Calculated properties

We ran r2SCAN+rVV10 on Ir3O7 (C2/c, #15) and found that its mean atomic volume is 10.5 Å^3/atom. When HfSc2N (R-3m, #166) is calculated with r2SCAN, the mean atomic volume is 17.4 Å^3/atom. We ran r2SCAN+U on BaCuO2 (barium cuprate) (Cmcm, #63) and found that its mean atomic volume is 16.5 Å^3/atom. When Sb2Te2S (R-3m) is calculated with vdW-DF3-opt2, the mean atomic volume is 29.8 Å^3/atom. We ran r2SCAN+rVV10 on Fe2TaAs3 (Amm2, #38) and found that its mean atomic volume is 15.7 Å^3/atom. We ran r2SCAN+rVV10 on P2O2Te (C2/c) and found that its mean atomic volume is 19.9 Å^3/atom. We ran r2SCAN+U on Cu3O2 (Cmmm, #65) and found that its mean atomic volume is 15.6 Å^3/atom. We ran r2SCAN on Ag2LiF6 (C2/c, #15) and found that its mean atomic volume is 12.7 Å^3/atom. We ran r2SCAN on CuAl3O5 (P21/m) and found that its mean atomic volume is 9.5 Å^3/atom. When Be2ZnS3 (C2, #5) is calculated with r2SCAN+rVV10, the mean atomic volume is 15.9 Å^3/atom. When HfTe2Se3 (Cmcm, #63) is calculated with r2SCAN+rVV10, the mean atomic volume is 29.3 Å^3/atom. When CaIn2Te4 (P4/nbm) is calculated with r2SCAN+rVV10, the mean atomic volume is 33.7 Å^3/atom. We ran r2SCAN on Zn2Mn3Ge5 (Amm2, #38) and found that its mean atomic volume is 17.9 Å^3/atom. When VYGe (I4/mmm, #139) is calculated with r2SCAN, the mean atomic volume is 20.5 Å^3/atom. When Mn5Si2B (I4/mcm) is calculated with r2SCAN, the mean atomic volume is 11.5 Å^3/atom. When YBa3N3 (Cm, #8) is calculated with r2SCAN, the mean atomic volume is 27.6 Å^3/atom. We ran r2SCAN on NiCo (P-3m1, #164) and found that its mean atomic volume is 10.6 Å^3/atom. When Tl2Si2O7 (C2/m, #12) is calculated with r2SCAN, the mean atomic volume is 12.8 Å^3/atom. When Ta3Al3Bi4 (I-43d) is calculated with r2SCAN+rVV10, the mean atomic volume is 24.4 Å^3/atom. We ran PBEsol on Os5Ba3O15 (P4/mbm, #127) and found that its mean atomic volume is 12.7 Å^3/atom. When CoCr2Sc (P4mm, #99) is calculated with r2SCAN, the mean atomic volume is 14.4 Å^3/atom. We ran r2SCAN+U on Lu5Cu3O12 (I213) and found that its mean atomic volume is 12.6 Å^3/atom. When NiSr3O5 (Immm, #71) is calculated with r2SCAN+U, the mean atomic volume is 13.8 Å^3/atom. When Ni5HgO6 (R-3m, #166) is calculated with r2SCAN+U, the mean atomic volume is 10.2 Å^3/atom. When HfCo2ZnO6 (C2/m, #12) is calculated with r2SCAN+U, the mean atomic volume is 12.2 Å^3/atom. We ran r2SCAN on YCa2P (Ibam, #72) and found that its mean atomic volume is 33.5 Å^3/atom. We ran r2SCAN+U on Mg2VO3 (Ibam) and found that its mean atomic volume is 9.6 Å^3/atom. We ran r2SCAN+U on ScFe3O6 (Ia-3, #206) and found that its mean atomic volume is 10.8 Å^3/atom. When Au2Mn2O5 (P2/m, #10) is calculated with r2SCAN+U, the mean atomic volume is 12.0 Å^3/atom. When Cs3C2Br (Cm, #8) is calculated with r2SCAN, the mean atomic volume is 47.0 Å^3/atom. When CuCdSi3As5 (P1) (no spin) is calculated with r2SCAN+rVV10, the mean atomic volume is 21.6 Å^3/atom. We ran r2SCAN+rVV10 on Bi2GeS5 (P21/c, #14) and found that its mean atomic volume is 24.7 Å^3/atom.